DFT results

| crystal | symmetry | case | theory | remark | formation energy [eV] |
|---|---|---|---|---|---|
| rhombohedral InGa₆P₇ | R3 | neutral phosphorus-on-gallium antisite (PGa) (site 1 of 2), supercell size: 28 atoms, reference: pure elements | SOGGA | doubtful: it includes the strain energy of another functional's geometry | 2.7 |
| tetragonal Zr₂PtPdCu₂In₂ | P-4m2 | neutral zirconium-on-palladium antisite (ZrPd), supercell size: 32 atoms, reference: pure elements | PBEsol | - | 2.8 |